First-principles data

compound	symmetry	case	theory	remark	result
TaW	Cmmm	(100) surface, 6.4 Å film	PET-OMat-S (machine-learned potential)	-	E_surf 3.3 J/m2
GeSiCSn	#156	neutral germanium-on-tin antisite defect (Ge_Sn), 36-atom supercell, referenced to the pure elements	DFT (LDA)	-	E_form 0.2 eV
MgTe₃(100) surface	#113	d_slab = 3.9 Å	DFT-HSE06	-	conduction band minimum below the vacuum level 3.7 eV
Ga3AlAs2P2	Cm	(010) surface, 7.9 Å film	HSE06@PBE	-	calculated energy gap 1.8 eV
HfZrSe₂Te₂	#10	two-dimensional crystal, 1 monolayer	DFT-r2SCAN	doubtful: it includes the strain energy of another functional's geometry	heat of formation -1.3 eV/atom
Si₂CGe	#156	gallium dopant on a silicon site (Ga_Si) (3-fold site), 1/18 substitution	DFT-PBE	-	energy of substitution -1.2 eV
Zn₂SeS	#115	-	DFT-r2SCAN	-	unit-cell parameter a 3.908 angstrom; cell length c 5.525 angstrom
Ga3PAsSb	P3m1	Be substituting for Ga (next to 1 As and 3 Sb), 1 in 12	DFT (LDA)	-	unit-cell parameter a 3.966 angstrom; cell length c 9.877 angstrom; mean dopant–neighbour distance over the 4 closest atoms 2.323 angstrom; relative change in volume per atom -2.905 %
In₃NPAs(11-20) surface	#156	d_slab = 4.0 Å	DFT-PBE	doubtful: it includes the strain energy of another functional's geometry	E_surf 0.3 J/m2
Sc₂In₂AlN₅(010) surface	#44	d_slab = 6.9 Å	DFT-PBE	-	calculated energy gap 0.9 eV
KNiFeAs₂	#119	-	DFT-PBE	-	mean atomic volume 20 Å3/atom
Be₂Zn₄S₃Se₃	#1	phosphorus dopant on a sulfur site (P_S) (site 1 of 3), 1/9 substitution	rSCAN	doubtful: the moment doesn't fit the electron count, so bands are partly filled on this k-mesh	M_tot per cell 0.662 μ_B; maximum site-projected spin moment 0.118 μ_B